{"formula": "rhombohedral NaIrF₆", "sg": "R3̄m, No. 166", "xc": "hybrid DFT (HSE06)", "largest local magnetic moment (spin contribution) [μB]": 1.119}
{"formula": "tetragonal Ag₂MnSnS₄", "sg": "I4̄2m, No. 121", "xc": "DFT (LDA)", "largest local magnetic moment (spin contribution) [μB]": 4.533}